{"compound": "amorphous Ga-Zn oxide (Ga:Zn = 2:1)", "system": "Ga atom (bonded to 5 O; to 4 O without the defect; 3.70 Å from the defect) at interstitial H (charge -1; as H on metal; nearest metals Ga at 1.6 Å, Zn at 1.8 Å, Ga at 3.0 Å, Ga at 3.1 Å and Ga at 3.2 Å)", "method": "r2SCAN", "remark": "not checked against measurements; a learned potential made the glass; usually not the lowest form at this charge; includes a lasting rearrangement of the glass; without the cell's charged background, about 0.2 eV higher per unit of positive charge; with the core hole its sign may differ", "initial-state Ga 1s core-level shift (CLS) from the mean Ga binding energy in the defect-free film [eV]": -0.39, "Ga 1s binding energy shift in the initial-state approximation, relative to the same atom without the defect [eV]": -0.56}